1. calcium bismuth phosphide Ca3BiP in R-3c: r²SCAN+rVV10 number of 6s electrons per bismuth atom in filled states 1.8, occupied Bi 6s band centre relative to the VBM -9.92 eV, number of 6p electrons per bismuth atom in filled states 4.9, occupied Bi 6p band centre relative to the VBM -1.30 eV, number of 3p electrons per phosphorus atom in filled states 5.0, occupied P 3p band centre relative to the VBM -1.98 eV
2. C5H13NO7 in P2_1: r²SCAN+rVV10 number of 2p electrons per carbon atom in filled states 2.4, occupied C 2p band centre relative to the VBM -5.37 eV, number of 1s electrons per hydrogen atom in filled states 0.5, occupied H 1s band centre relative to the VBM -6.26 eV, number of 2p electrons per oxygen atom in filled states 4.8, occupied O 2p band centre relative to the VBM -3.38 eV
3. SrTiAsF in P4/nmm: DFT (r2SCAN) number of 2p electrons per fluorine atom in filled states 5.8, centroid of the occupied F 2p PDOS (EF = 0) -6.64 eV
4. hafnium niobium arsenide HfNbAs in Pnma: DFT (r2SCAN) number of 4p electrons per arsenic atom in filled states 3.6, centroid of the occupied As 4p PDOS (EF = 0) -4.91 eV
5. Zr6Os7Al16 in Fm-3m: DFT (r2SCAN) number of 4d electrons per zirconium atom in filled states 3.0, centroid of the occupied Zr 4d PDOS (EF = 0) -2.15 eV, number of 5d electrons per osmium atom in filled states 7.3, centroid of the occupied Os 5d PDOS (EF = 0) -2.72 eV, number of 3p electrons per aluminum atom in filled states 2.2, centroid of the occupied Al 3p PDOS (EF = 0) -3.81 eV
6. intermetallic Fe2Co3Ga in P-3m1: DFT (r2SCAN) number of 3d electrons per iron atom in filled states 6.6, centroid of the occupied Fe 3d PDOS (EF = 0) -3.22 eV, number of 3d electrons per cobalt atom in filled states 7.9, centroid of the occupied Co 3d PDOS (EF = 0) -2.30 eV, number of 4s electrons per gallium atom in filled states 1.3, centroid of the occupied Ga 4s PDOS (EF = 0) -7.76 eV
7. Ni3VTe2S2 in Cmm2: DFT (r2SCAN) number of 5p electrons per tellurium atom in filled states 4.3, centroid of the occupied Te 5p PDOS (EF = 0) -3.46 eV, number of 3p electrons per sulfur atom in filled states 4.6, centroid of the occupied S 3p PDOS (EF = 0) -4.61 eV
8. intermetallic TaCoAu in Cmcm: DFT (r2SCAN) number of 5d electrons per tantalum atom in filled states 4.1, centroid of the occupied Ta 5d PDOS (EF = 0) -2.75 eV, number of 3d electrons per cobalt atom in filled states 7.8, centroid of the occupied Co 3d PDOS (EF = 0) -2.50 eV, number of 5d electrons per gold atom in filled states 9.6, centroid of the occupied Au 5d PDOS (EF = 0) -4.98 eV
9. RbCu2Br2Cl in Cmcm: r²SCAN+rVV10 number of 4p electrons per rubidium atom in filled states 6.0, occupied Rb 4p band centre relative to the VBM -10.89 eV, number of 3d electrons per copper atom in filled states 9.9, occupied Cu 3d band centre relative to the VBM -1.01 eV, number of 4p electrons per bromine atom in filled states 5.6, occupied Br 4p band centre relative to the VBM -3.42 eV
10. intermetallic Mn3Ni9Ga3Al in Pm-3m: DFT (r2SCAN) number of 3d electrons per manganese atom in filled states 5.6, centroid of the occupied Mn 3d PDOS (EF = 0) -3.08 eV, number of 3d electrons per nickel atom in filled states 8.9, centroid of the occupied Ni 3d PDOS (EF = 0) -2.32 eV, number of 4s electrons per gallium atom in filled states 1.3, centroid of the occupied Ga 4s PDOS (EF = 0) -7.87 eV
11. intermetallic Y8NiSn2 in C2/m: DFT (r2SCAN) number of 5p electrons per tin atom in filled states 3.2, centroid of the occupied Sn 5p PDOS (EF = 0) -2.33 eV
12. NaBa3PaO6 in R-3c: DFT (r2SCAN) number of 2p electrons per oxygen atom in filled states 5.1, occupied O 2p band centre relative to the VBM -1.29 eV